Calculated properties

Task: estimate the DD-PBE0 on HSE06 geometries result for F on O's site next to Sc on Hf's site in monoclinic HfO2 (P21/c) (charge -1, spin 1/2, on the O site with 3 Hf at a mean 2.08 Å, about C1 symmetry, nucleus: Sc with 6 O at 2.05 to 2.31 Å and 1 F at 2.19 Å, part of the defect, 4.21 Å from the atom with the most spin) (remark: transition-metal guests' couplings missed their lab check).
Answer: isotropic ⁴⁵Sc hyperfine coupling a -0.17 MHz and axial ⁴⁵Sc hyperfine coupling b (A∥ = a + 2b) -0.09 MHz